First-principles data

r2SCAN gives Sr2VInAl2S8 (#111) an elastic constant C44 of 14.39 GPa, a largest spin moment on one atom of 1.805 μB, a Poisson's ratio (Hill average) of 0.277, a longitudinal speed of sound in a polycrystal of 4.511 km/s, a transverse speed of sound in a polycrystal of 2.506 km/s and an elastic Debye temperature of 284.7 K.

HISS predicts that MnB (#141) has a density of states within about 0.2 eV of the Fermi level of 0.159 states/eV per atom, a spin polarisation near the Fermi level of -30.79 % and a largest spin moment on one atom of 3.663 μB.

When NbO2 (I41/a) is measured, the band gap is 0.88 eV. PBEsol+DMFT gives NbO2 (#187) a theoretical band gap of 0.00 eV.

HISS gives C3H12AlN (#160) (3 GPa) an electron effective mass of 1.60 m_e.

TASK gives Mn3B7O13Br (#219) (ferromagnetic alignment) a magnetic moment of 0.62 μB/atom.

As measured, TiRh3 (Pm-3m) has a band gap of 0 eV (a metal, no gap). HSE06 predicts that TiRh3 (#221) has a theoretical band gap of 0.00 eV.

PBEsol gives Zn8Si (#139) a theoretical band gap of 0.00 eV.

HSE06 gives ordered Mg0.5Zn0.5Se (#160) (+2.4% (10-10) biaxial strain) a theoretical band gap of 2.44 eV.